Calculated properties

ZrSiO4 [I41/amd], interstitial Cu, in the lowest form on its migration path by r²SCAN (remark: the supercell may bias an open shell's anisotropy; not checked against measurements) → P_min (q = +2, EF at VBM), lowest principal value of the elastic dipole tensor Pij (P > 0 for expansion) 6.6 eV, intermediate principal value of the force dipole tensor (elastic dipole, positive for dilation of the crystal) in the +2 charge state, EF at the valence band top 10.9 eV, P_max(q = +2, EF = E_VBM), largest eigenvalue of the elastic dipole tensor (positive = expansion) 14.9 eV